At the rev-vdW-DF2 level, Se4Sn3Te2 (P-3m1, #164) shows a bulk elastic modulus of 26 GPa.
According to PET-OMat-S+D3(BJ) (machine-learned potential), AgGaP2Se4S2 (C2) has a bulk elastic modulus of 28 GPa.
At the PET-OMAD-S (machine-learned potential) level, Al5P4Sb (I-4, #82) shows a bulk elastic modulus of 75 GPa.
According to DFT (PBEsol), Al5N6Sc (P3m1, #156) has a bulk elastic modulus of 189 GPa.
According to GFN1-xTB (tight binding), AlAs2Ga2P (I-4m2, #119) has a bulk elastic modulus of 63 GPa.
At the PET-MAD-S 1.6 (machine-learned potential) level, TaTiB4 (Pmmm) (1 + 1 superlattice) shows a bulk elastic modulus of 213 GPa.
According to HSE06+D3(BJ), Cl3NaZn (Cmc2_1, #36) has a bulk elastic modulus of 19 GPa.
At the PET-MAD-S 1.6 (machine-learned potential) level, Hg2Mg2S5Zn (R3m, #160) shows a bulk elastic modulus of 59 GPa.
According to rVV10, Ta2AgCl12 (P-1) has a bulk elastic modulus of 19 GPa.
According to MACE-MPA-0 (machine-learned potential), Ba3Se9SrTa2 (P-3m1, #164) has a bulk elastic modulus of 33 GPa.
At the DFT (PBEsol) level, Ge3Pt4SiTi4 (Amm2, #38) shows a bulk elastic modulus of 170 GPa.
At the SevenNet-l3i5 (machine-learned potential) level, CsK2Br3 (Immm) shows a bulk elastic modulus of 12 GPa.
According to PET-OMAD-S (machine-learned potential), Bi2O2Se (I4/mmm) (at 10 GPa) has a bulk elastic modulus of 130 GPa.
According to SevenNet-0 (machine-learned potential), MoNb5 (Cmmm, #65) has a bulk elastic modulus of 193 GPa.
At the HSE12s level, Br5CsRb3Tl (P1, #1) shows a bulk elastic modulus of 12 GPa.
At the PET-MAD-S 1.6 (machine-learned potential) level, Mg4S5Se3Zn4 (P3m1, #156) shows a bulk elastic modulus of 60 GPa.
At the PET-OMAD-S (machine-learned potential) level, NbRhSi (F-43m, #216) shows a bulk elastic modulus of 184 GPa.
According to MACE-MPA-0 (machine-learned potential), Cd2SeSn2Te3 (R3m, #160) has a bulk elastic modulus of 38 GPa.
According to PET-OMat-S (machine-learned potential), AlAs2Ga2InN2 (Pm, #6) has a bulk elastic modulus of 91 GPa.
At the DFT (PBEsol) level, Al2GeMn2 (P-3m1, #164) shows a bulk elastic modulus of 128 GPa.
At the DFT (PBEsol) level, AgSeTeY (Cmm2, #35) shows a bulk elastic modulus of 51 GPa.
According to DFT (PBEsol), Ba6SSe3Te2 (C2/m, #12) has a bulk elastic modulus of 38 GPa.
At the DFT (PBEsol) level, BiIn4P3 (P-43m, #215) shows a bulk elastic modulus of 56 GPa.
At the PET-OMAD-S (machine-learned potential) level, Cd4SSeTe2 (P3m1, #156) shows a bulk elastic modulus of 46 GPa.
At the PET-OMat-S (machine-learned potential) level, Ca2Ge2NiRh (P-4m2, #115) shows a bulk elastic modulus of 59 GPa.
According to DFT (PBEsol), AlAuSr2 (R3m, #160) has a bulk elastic modulus of 22 GPa.
According to DFT (PBEsol), AgLiO (Cmmm, #65) has a bulk elastic modulus of 88 GPa.
At the DFT (PBEsol) level, NTaV3 (Pm-3m, #221) shows a bulk elastic modulus of 248 GPa.
At the PET-OMat-S (machine-learned potential) level, CrW5 (P4/mmm, #123) shows a bulk elastic modulus of 282 GPa.
According to DFT (PBEsol), GeO3Zn ilmenite has a bulk elastic modulus of 185 GPa.
According to PET-OMAD-S (machine-learned potential), Cu4Mg4Sb3Sn (P-43m, #215) has a bulk elastic modulus of 69 GPa.
At the MACE-MPA-0 (machine-learned potential) level, EuGe4Ir4Sr (Cmmm, #65) shows a bulk elastic modulus of 92 GPa.